Computed values

r²SCAN gives In$_{9}$B [No. 11] an enthalpy of formation of 0.0 eV per atom.
r²SCAN predicts that WMo3N6 [R3] has a ρ$_{calc}$ of 8.50 g/cm3, an energy relative to competing phases of 184 meV/atom, a cohesive energy (E$_{coh}$) of 5.71 eV per atom and a DOS at E$_{F}$ of 0.52 per eV per atom.
r²SCAN predicts that a Cs$_{2}$SbBr$_{6}$(110) slab [No. 225] has a vacuum work function of 5.7 eV.
r²SCAN+U predicts that ZnFeVO4 [Imma] has a mean atomic volume of 11 Å3/atom.